{"compound": "Ti5Co3Al2(101) slab", "space_group": "P4/mmm", "system": "11.3-Å-thick slab", "method": "PET-OMat-S (machine-learned potential)", "specific surface energy [J/m2]": 1.99}